Simulation summary

InGaZnO4 with an amorphous structure, Zn atom (bonded to 5 O; 2.76 Å from the defect) at interstitial H (charge -1; as a hydroxyl; nearest metals Zn at 2.6 Å, Ga at 2.7 Å, In at 2.7 Å, Zn at 2.8 Å and Ga at 2.8 Å)
functional: HSE06 on r²SCAN geometries
remark: such values missed their lab check; a learned potential made the glass; metals trap two of the electrons, and in HSE06 such forms are almost never as stable as charge +1; the sign means little, as η is near 1
⁶⁷Zn quadrupole coupling C_Q (eQV_zz/h): -14.7 MHz

gas-phase dissociation TaF4(OtBu) → TaF3(OtBu) + F
functional: PBE0-D3(BJ)//ωB97X-D3(BJ)
remark: not checked against measurements
energy required to break the bond at T = 0 K: 5.95 eV

W (space group Im-3m, no. 229), randomly placed Al atoms on W sites, 3.0 per 100 lattice sites
functional: LDA on PBEsol geometries
density of states at the Fermi level: 0.43 states/(eV atom)

a single Rh adatom on one layer of pseudomorphic Rh on Ru(0001)
functional: r²SCAN+rVV10
remark: the added element's arrangement is assumed
shortest adatom–Rh bond length at the global-minimum site: 2.48 angstrom
adsorption height at the most stable site, measured from the clean surface's topmost atom: 1.91 angstrom
Bader charge at the lowest-energy site: 0.00 e
magnitude of the Hirshfeld atomic spin population N↑ − N↓ of the adatom at the minimum-energy site: 0.89 μ_B
ΔE_hcp-fcc: -0.098 eV

Ce-doped polar orthorhombic Hf0.5Zr0.5O2 (Pca2₁) with Ce on 6.25% of cation sites, (001) film at -3% biaxial strain, one quasi-random Hf15Zr15Ce2O64 cell, single domain, axis 1 the long one and 3 along the polarization as counted from fluorite
functional: r²SCAN+rVV10
remark: not checked against measurements
elastic stiffness constant C11: 471 GPa
elastic stiffness constant C22: 399 GPa
elastic stiffness constant C33: 430 GPa
elastic stiffness constant C23: 165 GPa
elastic stiffness constant C13: 155 GPa
elastic stiffness constant C12: 221 GPa

a-In–Ga–Zn–O with cation ratio In:Ga:Zn = 1:3:6, O atom (bonded to 1 Ga and 3 Zn; 3.55 Å from the defect) at interstitial H (charge -1; as H on metal; nearest metals Ga at 1.6 Å, Ga at 2.3 Å, Zn at 2.6 Å, Zn at 3.1 Å and Zn at 3.3 Å)
functional: HSE06 on r²SCAN geometries
remark: such values missed their lab check; a learned potential made the glass; usually not the lowest form at this charge
electric quadrupole coupling constant C_Q of the O-17 nucleus: 1.32 MHz

amorphous Al2O3 with 7.2 OH per nm², reaction [C2H3O2]* + AlMe3 → Me* + [C2H3O2]AlMe2* (AlMe3 = trimethylaluminium) at a full inhibitor layer of acetic acid (bound by AcOH + OH* → C2H3O2* + H2O; 5.4 per nm²), 1.11 nm² cell, gas at 10 Pa
functional: transition-state theory on rev-vdW-DF2//r²SCAN+rVV10
remark: not checked against measurements; from a constrained structure, not a true saddle; one patch of a glass that a learned potential made; the product can fall back, so it assumes a further step that takes 1 s; the reference layer relaxed to a lower form; the slab has a lower form; with estimated vibrations
log10 of the net turnover frequency in s⁻¹ at 150 °C, neglecting competing reactions: -21.0
log10 of the net turnover frequency in s⁻¹ at 250 °C, neglecting competing reactions: -19.8
log10 of the net turnover frequency in s⁻¹ at 350 °C, neglecting competing reactions: -19.0

Ti(CH3)2* dissociation to Ti(CH2)(CH3)* + H* on the TiN(100) surface exposing both N and Ti
functional: optB88-vdW//rev-vdW-DF2
remark: the same calculation in rev-vdW-DF2 missed its lab check; the barrier may be too low, as DFT didn't follow the whole path; the top lies below the separated reactants or products
activation energy from the adsorbed reactant: 0.70 eV

clean MgO(100) surface, Si atom (bonded to 4 F, and to O of the surface) of intact adsorbed SiF4, coverage 0.71 per nm²
functional: PBEsol ΔSCF on r²SCAN+rVV10 geometries
remark: its lab check passed, but had no case like this
Si 2p3/2 XPS binding energy referred to the vacuum level of the surface before adsorption and calibrated to a single measured peak: 108.54 eV

aq. reaction producing SiH3(OH) + GeBr(OH)3 from HBr + Ge(OH)3(OSiH3), undissociated molecules at 1 mol/L in pure water, no explicit solvent
functional: ωB97M-V/SMD//B3LYP-D4
remark: checked against only a few measurements
free energy of reaction ΔGr (T = 25 °C): -29.7 kJ mol⁻¹
electronic reaction energy: -34.6 kJ mol⁻¹

the reaction AlH(hfac)* → Al(hfac)* + H* on Al-terminated θ-CuAl2(001), hfac: hexafluoroacetylacetonate
functional: harmonic transition-state theory on optB88-vdW//rev-vdW-DF2
remark: the same calculation in rev-vdW-DF2 missed its lab check on barriers; the saddle has no imaginary mode on a rigid slab
log10 k_fwd (s⁻¹) at 200 °C: 2.3
log10 k_fwd (s⁻¹) at 300 °C: 4.2
log10 k_fwd (s⁻¹) at 400 °C: 5.5
log10 kb (s⁻¹ per site, unit coverages) at 300 °C: 10.3

the reaction SiFI* → SiI* + F* on Si/Ti-terminated C54-TiSi2(131) (axes a < b < c)
functional: harmonic transition-state theory on optB88-vdW//rev-vdW-DF2
remark: the same calculation in rev-vdW-DF2 missed its lab check on barriers
log10 k_fwd (s⁻¹) at 200 °C: 11.6
log10 k_fwd (s⁻¹) at 300 °C: 11.9
log10 k_fwd (s⁻¹) at 400 °C: 12.0

amorphous WO3 slab with a surface OH density of 4.1 per nm², modeling the native oxide on tungsten, reaction BuPO3H2 → O2P(OH)Bu* + H* (by O-H scission; BuPO3H2 = butylphosphonic acid), 1.46 nm² cell
functional: r²SCAN+rVV10
remark: one patch of a glass that a learned potential made
dTS(H–O) of the bond formed in the reaction: 1.08 angstrom
dTS(O–W) of the bond formed in the reaction: 2.02 angstrom
O–H separation at the saddle point for the bond that breaks: 1.38 angstrom
lower bound on the saddle-point imaginary frequency: 80 cm^-1

Cu3Al (space group Pmmn), interstitial Cu, in an open site, not as a dumbbell, lowest such form found, with the a axis shorter than b
functional: RPBE + dilute-defect thermodynamics
remark: not checked against measurements
effective formation energy at 300 °C in the stoichiometric crystal: 2.84 eV
apparent defect formation energy at 300 °C, 0.2 at.% excess Al: 2.91 eV
apparent defect formation energy at 300 °C, 0.2 at.% excess Cu: 2.78 eV

AlIr (space group Pm-3m, no. 221), free-standing 1.56 nm diameter [111] nanowire, 74 atoms per repeat, as Al37Ir37, 300 K, current along the wire
functional: PBEsol on rescaled r²SCAN geometries
remark: not checked against measurements; the k-mesh may miscount a channel
ballistic quantum conductance at ΔEF = -0.2 eV: 7.13 G₀
ballistic quantum conductance at ΔEF = -0.1 eV: 10.4 G₀
ballistic quantum conductance at ΔEF = +0.1 eV: 8.76 G₀
ballistic quantum conductance at ΔEF = +0.2 eV: 8.05 G₀

Pt_1 on monolayer WSe2
functional: HSE06+D3(BJ)//r²SCAN+rVV10
remark: the same calculation in r2SCAN+rVV10 missed its lab check on metal adatoms
adatom adsorption energy, E_ads = E(slab+atom) − E(slab) − E(atom): -2.693 eV

C (space group Fd-3m, no. 227), B–vacancy pair (B_C–Va_C), charge 0, spin 1/2, about Cs symmetry, nucleus: C with 4 C at 1.51 to 1.56 Å, 1.51 Å from the atom with the most spin, mean of 2 alike
functional: HSE06
remark: may be spin-contaminated
¹³C hyperfine tensor eigenvalue with the smallest absolute value: -12.2 MHz
principal ¹³C hyperfine coupling constant of intermediate magnitude: -16.2 MHz
A(¹³C) principal value (largest in magnitude): -17.1 MHz
core contribution to A_iso(¹³C): 1.38 MHz

SiF2N(CH3)2* dissociation to SiFN(CH3)2* + F* on the NiSi(111) surface exposing both Ni and Si
functional: RPBE//rev-vdW-DF2
remark: no saddle, as the path falls straight to the products
forward barrier on the proposed reaction coordinate, measured from the adsorbed reactant: 0.54 eV

methylated amorphous SiO2 with 2.8 Si-CH3/nm² and 1.4 OH/nm² (model of SiOCH), butylamine adsorbed, 1.45 nm² cell
functional: ωB97M-V//r²SCAN+rVV10
remark: not checked against measurements; one patch of a glass that a learned potential made; the slab may have a lower form
adsorption energy for molecular (undissociated) adsorption, negative if favourable: -1.04 eV

a Ge vacancy near the interface of pseudomorphic Si0.5Ge0.5 on Si(001), 0.7 Å into the Si0.5Ge0.5 from interface 1, at a site bonded to 1 Ge + 3 Si
functional: HSE06
remark: one site in one model; this method missed its lab check
isotropic HFCC (29Si) of the atom with the largest spin population, charge state -1: -406.6 MHz

Ir (space group Fm-3m, no. 225), B interstitial, most stable site, B next to 6 Ir
functional: r2SCAN
B vibrational energy ħω (lowest of three modes, frozen host lattice): 87 meV
second-lowest of the three local vibrational mode energies of B (host atoms fixed): 87 meV
highest vibrational mode energy ħω of B (host atoms fixed): 87 meV

Re (space group P63/mmc), Ta migration by the vacancy mechanism, on Re's site, paired with a vacancy of Re
functional: RPBE on r²SCAN geometries
remark: not checked against measurements
migration barrier within the (001) plane: 1.62 eV
upper bound on the barrier to 3D long-range migration, Em: 1.73 eV
peak energy of the highest impurity–vacancy exchange step, measured from the most strongly bound impurity–vacancy pair: 0.48 eV
impurity–vacancy binding energy (positive if attractive): 0.27 eV

pair of neutral Rb and Mo atoms in vacuum, lowest electronic state found, relative to the separate atoms
functional: scalar-relativistic PBE0
remark: not checked against measurements
interatomic potential at 2.4 Å: 1.046 eV
interatomic potential at 2.6 Å: 0.371 eV
interatomic potential at 2.8 Å: -0.064 eV
interatomic potential at 3 Å: -0.333 eV

Be-substituted rocksalt MgO (2 Be_Mg per 16-f.u. cell), one quasi-random cell, (111) film at -1% biaxial strain, space group P1, pseudocubic axes a ≤ b ≤ c
functional: PBEsol
remark: not checked against measurements; includes local shifts around the defects
average polar shift of Mg in the a direction: 0.026 angstrom
average polar shift of Mg in the b direction: 0.026 angstrom
average Mg polar off-centering along c: 0.010 angstrom
ionic polarisation using formal charges: 18.3 μC cm⁻²

a-In–Ga–Zn–O with cation ratio In:Ga:Zn = 2:1:2, O atom (bonded to 1 In, 1 Ga and 2 Zn; 2.96 Å from the defect) at an O vacancy holding one H (charge +1; as H on metal; the missing O was bonded to 2 In, 1 Ga and 1 Zn; nearest metals Zn at 1.9 Å, In at 2.2 Å, Ga at 2.4 Å, In at 2.6 Å and Zn at 3.1 Å)
functional: HSE06 on r²SCAN geometries
remark: such values missed their lab check; a learned potential made the glass
electric quadrupole coupling constant C_Q of the O-17 nucleus: -1.45 MHz

(Zn, Zr)-codoped w-GaN with Zn on 8.33% and Zr on 8.33% of cation sites, (0001) film at 0% biaxial strain, one quasi-random Ga40Zn4Zr4N48 cell, single domain
functional: PBEsol
remark: not checked against measurements
e33: 1.19 C m⁻²
e31: -0.51 C m⁻²
e15: -0.29 C m⁻²
e31,f: -0.89 C m⁻²

gas-phase dissociation Rh(MeCp)(CO) → Rh(CO) + MeCp
functional: B2GP-PLYP-D3(BJ)//ωB97X-D3(BJ)
remark: not checked against measurements; a ground state's spin is unsure
energy required to break the bond at T = 0 K: 3.22 eV

an isolated pair of neutral He and Cu atoms, lowest electronic state found, positive if the Cu end is positive
functional: scalar-relativistic r²SCAN
dipole moment at a separation of 0.05 Å: -0.34 D
dipole moment at a separation of 0.07 Å: -0.46 D
dipole moment at a separation of 0.1 Å: -0.54 D
dipole moment at a separation of 0.125 Å: -0.56 D
dipole moment at a separation of 0.15 Å: -0.57 D
dipole moment at a separation of 0.2 Å: -0.63 D

hydroxylated m-ZrO2(-111), bridging OH coverage 4.5 nm⁻², reaction MoCp2H2 → MoH(C5H5)2* + H* (MoCp2H2 = bis(cyclopentadienyl)dihydridomolybdenum), 1.33 nm² cell
functional: ωB97M-V//r²SCAN+rVV10
remark: r2SCAN+rVV10 missed its lab check on barriers; includes a rearrangement of the surface
activation energy Ea referenced to the adsorbed state: 2.57 eV

CH2CHCHC_ads → CHCHCHC_ads + H_ads on silicon-terminated Mo3Si(110)
functional: rev-vdW-DF2
remark: this method missed its lab check
activation energy from the adsorbed reactant: 0.75 eV

gaseous PtF, name: platinum monofluoride
functional: ωB97M-V//ωB97X-D3(BJ)
contribution of platinum 5d atomic orbitals to the molecular orbital that loses an electron on vertical ionization: 76 %
contribution of fluorine 2p atomic orbitals to the molecular orbital that loses an electron on vertical ionization: 23 %
root-mean-square radius of the orbital emptied on vertical ionisation: 1.2 angstrom

BPSG dielectric containing three boron and two phosphorus atoms per 14 silicon atoms (represented by Si28B6P4O75), reaction P-O + NH3 → P-NH2 + H-O of one molecule with one P-O bond, mean over 3 typical bonds
functional: PBE0-D3(BJ) on r²SCAN+rVV10 geometries
remark: barely checked against measurements; the glass is a bond-switching model; probably about 0.2 eV too low, to judge by coupled cluster on molecules; at some sites a higher saddle may lie on the way; at some sites the H passes by way of another atom; at some sites it includes the molecule's move from another atom, where it may react more easily
reaction barrier measured from the molecule's most stable state beside the bond: 2.13 eV